DFT results

regular O atom near the a-Al₂O₃/a-In₃GaZn₂O₈ interface, 3.2 Å into the amorphous Al2O3 from interface 2, total charge +1, reaction: O-H → H on another O, sought towards the channel's middle
functional: r2SCAN + transition-state theory with a kT/h prefactor
remark: one path at one site in one model; the bonds that change differ from those named; the products have a lower arrangement; not checked against measurements
log10 of the zero-point-corrected reverse rate per second (at 125 °C): 1.0
log10 of the zero-point-corrected reverse rate per second (at 400 °C): 6.1

elemental silicon, substitutional molybdenum dopant (MoSi), charge -1, spin 1/2, about D2d symmetry, nucleus: Mo with 4 Si at 2.41 Å, part of the defect and with the most spin
functional: r2SCAN on HSE06 geometries
remark: not checked against measurements
quadrupole coupling eQVzz/h of ⁹⁵Mo: -2.41 MHz

amorphous InZnO_x (In/Zn = 5/1), O atom (bonded to 3 In; 3.20 Å from the defect) at an O vacancy (charge 0; the missing O was bonded to 4 In; nearest metals In at 2.1 Å, In at 2.2 Å, In at 2.6 Å, In at 2.7 Å and Zn at 3.3 Å)
functional: DFT-r2SCAN
remark: such values missed their lab check; a learned potential made the glass; the structure isn't a minimum in HSE06
quadrupole coupling C_Q of ¹⁷O: 5.85 MHz
field-gradient asymmetry η: 0.24

Al(CH₂CHCH₂)(C₂H₅)* → Al(CH₂CHCH₂)* + C₂H₅* on Al/Rh-terminated RhAl(110)
functional: harmonic transition-state theory on RPBE//rev-vdW-DF2
remark: a bond is so stretched that an adsorbate may be little more than its pieces; the path may not begin at the reactant's pose
log10 of the forward rate constant in s⁻¹ (200 °C): 4.6
log10 of the forward rate constant in s⁻¹ (300 °C): 6.2
log10 of the forward rate constant in s⁻¹ (400 °C): 7.3

gaseous P(NH2), name: amidophosphorus
functional: r2SCAN-D4//ωB97X-D3(BJ)
remark: not checked against measurements; a ground state's spin is unsure
vertical ionization energy: 7.83 eV
adiabatic ionization energy: 7.60 eV
vertical electron affinity: 0.46 eV
adiabatic electron affinity: 0.50 eV

Ti(N(CH3)2)4 adsorbed on Si-terminated TiSi(210) (axes b < c < a)
functional: optB88-vdW//rev-vdW-DF2
remark: the same calculation in rev-vdW-DF2 missed its lab check on binding energies; some starts fell apart, so it may be short-lived
harmonic free energy of adsorption at 10 Pa (200 °C): -0.25 eV
harmonic free energy of adsorption at 10 Pa (300 °C): 0.11 eV
harmonic free energy of adsorption at 10 Pa (400 °C): 0.47 eV

aqueous-phase oxidation, with HO₂⁻ as the oxidant, of the germanium–silicon bond in the Ge(OSiH₃)(SiH₃)₂-SiH₃ cluster used to model SiGe under its native oxide, reactants plus 3 explicit H2O, etchant conc. 1 M, multistep oxidative route
functional: r2SCAN-D4/SMD//B3LYP-D4
remark: this method missed its lab check; ωB97M-V's barriers for Ge and SiGe are far above those from measured etch rates
Gibbs energy barrier at 25 °C (largest rise from the reactants or any minimum reached first): 20.1 kJ/mol
log10 of the Eyring rate per bond in s⁻¹ (25 °C, 1 mol/L of etchant): 9.3

amorphous InGaO_x (In/Ga = 3/1), In atom (bonded to 5 O; to 6 O without the defect; 3.89 Å from the defect) at an O vacancy holding one H (charge +1; as H on metal; the missing O was bonded to 3 In and 1 Ga; nearest metals In at 2.1 Å, In at 2.4 Å, In at 2.5 Å, Ga at 3.2 Å and Ga at 3.4 Å)
functional: HSE06 on r2SCAN geometries
remark: such values missed their lab check, which had only other elements; a learned potential made the glass; includes a lasting rearrangement of the glass
quadrupole coupling C_Q of ¹¹⁵In: -135 MHz